Simulation summary

hybrid DFT (HSE06) predicts that the Ga_Mg defect in Ca2MgO3 [P-3m1] (1 in 4) has a calculated widest gap near the Fermi level of 3.068 eV, a calculated gap between filled and empty levels of 0.637 eV, a net spin moment of the cell of 1 μB and a largest spin moment on one atom of 0.404 μB.
DFT (PBEsol) predicts that the neutral v_Pt defect (site 1 of 3) in Mg4YPt5 [P4/mmm] (40-atom cell) has a density of states within about 0.4 eV of the Fermi level of 0.327 states/eV per atom.
hybrid DFT (HSE06) gives the Hg2ZnTe3(100) surface [I-4m2] (11.2 Å film) a mean distance to the nearest neighbour of 2.718 Å, a distance between the film's outermost nuclei of 9.598 Å and a shortest distance between two atoms of 2.605 Å.
DFT (r2SCAN) gives Rh4Cu [I4/m] a density of states within about 0.2 eV of the Fermi level of 1.117 states/eV per atom.